When Si on P's site in InAlP2 (space group P-4m2) is calculated with r²SCAN with HSE06 band edges (remark: this method missed its lab check), the minimum stable charge q<sub>min</sub> is -1 e.

We ran r²SCAN with HSE06 band edges on a substitutional Ni impurity at the Ga site in luzonite Ga<sub>3</sub>AlAs<sub>4</sub> (space group P-43m) (atomically ordered alloy) (remark: a charge may not be stable; this method missed its lab check) and found that its minimum stable charge q<sub>min</sub> is -2 e.